Computed values

We ran r²SCAN with HSE06 band edges on Ge on B's site in LaGeBO5 (P31) (remark: further charges may be stable) and found that its zero-phonon line (ZPL) for hole capture at q = -1 is 3.44 eV.

When a W substitutional on Nb in monoclinic Nb2SrO6 (Wyck. 4e, frac. coords [0.01, 0.53, 0.14]) is calculated with r²SCAN with HSE06 band edges, the zero-phonon line (ZPL) for hole capture at q = 0 is 4.08 eV, the Franck-Condon shift dFC for capture of a hole by a center of charge 0 is 0.76 eV, the avg. phonon energy (h⁺ capture at q = 0) is 84 meV, the lower bound on the electron–phonon coupling strength (Huang–Rhys S) for hole capture at defect charge 0 is 9.1, the classical barrier for nonradiative hole capture in charge state 0 is 3.60 eV and the vertical emission energy for radiative hole capture by the 0 state is 3.32 eV.

We ran r²SCAN with HSE06 band edges on Fe on Hf's site in Sr2Hf3O8 (C2/m) (site 4h at 0 0.26 0.5) and found that its zero-phonon line for electron capture in charge state 0 is 3.93 eV, its Franck–Condon shift for electron capture at charge 0 is 1.27 eV, its average phonon energy for electron capture in charge state 0 is 70 meV, its PL band maximum ħω_max for radiative capture of a CBM electron in charge state 0 is 2.66 eV and its PL band width W(300 K) for electron capture by the 0 state is 0.75 eV.

We ran r²SCAN with HSE06 band edges on Sn on Sb's site in WSb2O6 (P-1) (site 2i at 0.38 0.92 0.33) and found that its zero-phonon line (ZPL) for hole capture at q = -1 is 1.23 eV, its Franck-Condon shift dFC for capture of a hole by a center of charge -1 is 0.77 eV, its avg. phonon energy (h⁺ capture at q = -1) is 50 meV and its classical barrier for nonradiative hole capture in charge state -1 is 0.07 eV.

We ran r²SCAN with HSE06 band edges on V on Mg's site in Mg6CdZnO8 (P4/mmm) (site 1b at 0 0 0.5) and found that its zero-phonon line (ZPL) for hole capture at q = 0 is 1.88 eV.

When a vacant O site in spurrite Ca5Si2O11C (Wyck. 4e, frac. coords [0.03, 0.15, 0.62]) is calculated with r²SCAN with HSE06 band edges (remark: further charges may be stable), the zero-phonon line (ZPL) for hole capture at q = +1 is 3.27 eV.

When antisite Ba on the Sb sublattice in BaSbO4B (Pnma) is calculated with r²SCAN with HSE06 band edges, the zero-phonon line for electron capture in charge state 0 is 3.63 eV, the Franck–Condon shift for electron capture at charge 0 is 1.12 eV, the average phonon energy for electron capture in charge state 0 is 39 meV, the Huang–Rhys factor S (lower bound, electron capture, q = 0) is 28.8, the classical barrier for electron capture by multiphonon emission at a center of charge 0 is 1.41 eV and the PL band maximum ħω_max for radiative capture of a CBM electron in charge state 0 is 2.51 eV.

When interstitial Cd in MgCdTe2 (I-42d) is calculated with r²SCAN+rVV10 with HSE06 band edges (remark: further charges may be stable), the zero-phonon line (ZPL) for hole capture at q = 0 is 1.59 eV, the Franck-Condon shift dFC for capture of a hole by a center of charge 0 is 0.27 eV, the avg. phonon energy (h⁺ capture at q = 0) is 20 meV, the vertical emission energy for radiative hole capture by the 0 state is 1.32 eV and the photoluminescence linewidth at 300 K for recombination of a valence-band hole with the defect in charge state 0 is 0.29 eV.

We ran r²SCAN with HSE06 band edges on a Nb interstitial in scheelite-type NbDyO4 and found that its zero-phonon line (ZPL) for hole capture at q = +3 is 2.88 eV, its Franck-Condon shift dFC for capture of a hole by a center of charge +3 is 1.52 eV, its vertical emission energy for radiative hole capture by the +3 state is 1.36 eV and its photoluminescence linewidth at 300 K for recombination of a valence-band hole with the defect in charge state +3 is 0.81 eV.

When Nd on Ba's site in BaMg3(CO3)4 (R32) is calculated with r²SCAN with HSE06 band edges (remark: further charges may be stable), the zero-phonon line (ZPL) for hole capture at q = -1 is 5.01 eV.

We ran r²SCAN with HSE06 band edges on a W substitutional on Nb in 1:2 ordered perovskite Nb2MgBa3O9 (remark: further charges may be stable) and found that its zero-phonon line (ZPL) for hole capture at q = 0 is 3.59 eV, its Franck-Condon shift dFC for capture of a hole by a center of charge 0 is 0.87 eV, its avg. phonon energy (h⁺ capture at q = 0) is 79 meV, its lower bound on the electron–phonon coupling strength (Huang–Rhys S) for hole capture at defect charge 0 is 10.9, its classical barrier for nonradiative hole capture in charge state 0 is 2.15 eV and its vertical emission energy for radiative hole capture by the 0 state is 2.73 eV.

We ran hybrid DFT (HSE06) on a Cr substitutional on Ge in rhombohedral GeTe and found that its zero-phonon line (ZPL) for hole capture at q = -1 is 0.48 eV, its Franck-Condon shift dFC for capture of a hole by a center of charge -1 is 0.10 eV, its vertical emission energy for radiative hole capture by the -1 state is 0.38 eV and its photoluminescence linewidth at 300 K for recombination of a valence-band hole with the defect in charge state -1 is 0.17 eV.

When a W substitutional on Ta in Ta2O9Te2 (P21/c) (Wyck. 4e, frac. coords [0.37, 0.0, 0.6]) is calculated with r²SCAN with HSE06 band edges (remark: further charges may be stable), the zero-phonon line (ZPL) for hole capture at q = -1 is 3.67 eV, the Franck-Condon shift dFC for capture of a hole by a center of charge -1 is 0.94 eV, the avg. phonon energy (h⁺ capture at q = -1) is 60 meV, the classical barrier for nonradiative hole capture in charge state -1 is 1.96 eV, the vertical emission energy for radiative hole capture by the -1 state is 2.72 eV and the photoluminescence linewidth at 300 K for recombination of a valence-band hole with the defect in charge state -1 is 0.62 eV.

We ran r²SCAN with HSE06 band edges on a W substitutional on Sb in LaSbO4 (P21/c) (remark: further charges may be stable) and found that its zero-phonon line (ZPL) for hole capture at q = -1 is 3.91 eV, its Franck-Condon shift dFC for capture of a hole by a center of charge -1 is 1.87 eV, its avg. phonon energy (h⁺ capture at q = -1) is 40 meV, its lower bound on the electron–phonon coupling strength (Huang–Rhys S) for hole capture at defect charge -1 is 46.4, its classical barrier for nonradiative hole capture in charge state -1 is 0.56 eV and its vertical emission energy for radiative hole capture by the -1 state is 2.04 eV.

We ran hybrid DFT (HSE06) on interstitial B in rutile (TiO2) and found that its zero-phonon line (ZPL) for hole capture at q = +2 is 3.24 eV, its Franck-Condon shift dFC for capture of a hole by a center of charge +2 is 0.98 eV, its avg. phonon energy (h⁺ capture at q = +2) is 83 meV, its lower bound on the electron–phonon coupling strength (Huang–Rhys S) for hole capture at defect charge +2 is 11.8, its classical barrier for nonradiative hole capture in charge state +2 is 1.31 eV and its vertical emission energy for radiative hole capture by the +2 state is 2.26 eV.

When a Nb substitutional on Th in ordered K1.5Na0.5ThO3 (C2/c) (Wyck. 4e, frac. coords [0, 0.25, 0.25]) is calculated with r²SCAN with HSE06 band edges, the zero-phonon line (ZPL) for hole capture at q = 0 is 4.29 eV, the Franck-Condon shift dFC for capture of a hole by a center of charge 0 is 1.15 eV, the avg. phonon energy (h⁺ capture at q = 0) is 63 meV, the lower bound on the electron–phonon coupling strength (Huang–Rhys S) for hole capture at defect charge 0 is 18.4, the classical barrier for nonradiative hole capture in charge state 0 is 2.13 eV and the vertical emission energy for radiative hole capture by the 0 state is 3.13 eV.

We ran r²SCAN with HSE06 band edges on antisite Nb on the Al sublattice in NbAlBa2O6 (Fm-3m) (remark: further charges may be stable) and found that its zero-phonon line (ZPL) for hole capture at q = +1 is 3.72 eV, its Franck-Condon shift dFC for capture of a hole by a center of charge +1 is 0.73 eV, its avg. phonon energy (h⁺ capture at q = +1) is 91 meV, its vertical emission energy for radiative hole capture by the +1 state is 2.99 eV and its photoluminescence linewidth at 300 K for recombination of a valence-band hole with the defect in charge state +1 is 0.63 eV.

When a vacant O site in zircon-type CrCaO4 is calculated with r²SCAN with HSE06 band edges (remark: further charges may be stable), the zero-phonon line for electron capture in charge state +2 is 1.86 eV.

When La on Ba's site in BaMg(CO3)2 (R-3c) is calculated with r²SCAN with HSE06 band edges (remark: further charges may be stable), the zero-phonon line (ZPL) for hole capture at q = -1 is 4.68 eV, the Franck-Condon shift dFC for capture of a hole by a center of charge -1 is 3.01 eV, the avg. phonon energy (h⁺ capture at q = -1) is 69 meV, the classical barrier for nonradiative hole capture in charge state -1 is 0.23 eV, the vertical emission energy for radiative hole capture by the -1 state is 1.67 eV and the photoluminescence linewidth at 300 K for recombination of a valence-band hole with the defect in charge state -1 is 1.15 eV.

When antisite W on the Sc sublattice in WSc6O12 (R-3) is calculated with r²SCAN with HSE06 band edges, the zero-phonon line (ZPL) for hole capture at q = +2 is 3.48 eV, the Franck-Condon shift dFC for capture of a hole by a center of charge +2 is 0.91 eV, the avg. phonon energy (h⁺ capture at q = +2) is 78 meV, the lower bound on the electron–phonon coupling strength (Huang–Rhys S) for hole capture at defect charge +2 is 11.7, the classical barrier for nonradiative hole capture in charge state +2 is 1.81 eV and the vertical emission energy for radiative hole capture by the +2 state is 2.57 eV.

We ran r²SCAN with HSE06 band edges on a W substitutional on Ta in Ta7BiO19 (P-6c2) (2c position, (x, y, z) = (1/3, 2/3, 0)) and found that its zero-phonon line (ZPL) for hole capture at q = 0 is 3.47 eV, its Franck-Condon shift dFC for capture of a hole by a center of charge 0 is 0.74 eV, its avg. phonon energy (h⁺ capture at q = 0) is 84 meV, its lower bound on the electron–phonon coupling strength (Huang–Rhys S) for hole capture at defect charge 0 is 8.7, its classical barrier for nonradiative hole capture in charge state 0 is 2.53 eV and its vertical emission energy for radiative hole capture by the 0 state is 2.73 eV.

We ran r²SCAN with HSE06 band edges on a W substitutional on Ta in orthorhombic TaLaO4 (remark: further charges may be stable; The perfect crystal gains by a distortion that a defect or a carrier set off in another calculation, so it is probably unstable at 0 K, and these numbers are for the undistorted form) and found that its zero-phonon line (ZPL) for hole capture at q = 0 is 3.94 eV, its Franck-Condon shift dFC for capture of a hole by a center of charge 0 is 0.94 eV, its avg. phonon energy (h⁺ capture at q = 0) is 84 meV, its lower bound on the electron–phonon coupling strength (Huang–Rhys S) for hole capture at defect charge 0 is 11.1, its classical barrier for nonradiative hole capture in charge state 0 is 2.41 eV and its vertical emission energy for radiative hole capture by the 0 state is 3.00 eV.

We ran DD-RSH-CAM on a Cr substitutional on Cd in wurtzite CdSe and found that its zero-phonon line for electron capture in charge state +1 is 1.87 eV, its Franck–Condon shift for electron capture at charge +1 is 0.44 eV, its average phonon energy for electron capture in charge state +1 is 23 meV, its PL band maximum ħω_max for radiative capture of a CBM electron in charge state +1 is 1.43 eV and its PL band width W(300 K) for electron capture by the +1 state is 0.37 eV.

We ran r²SCAN with HSE06 band edges on a B interstitial in B2AsP (P-4m2) (remark: further charges may be stable) and found that its zero-phonon line for electron capture in charge state +1 is 1.10 eV and its Franck–Condon shift for electron capture at charge +1 is 0.79 eV.